DFT results

InGaS2, freestanding sheet, two layers, parallel, S over a hollow by PBE+D3 -> theoretical smallest direct gap 1.525 eV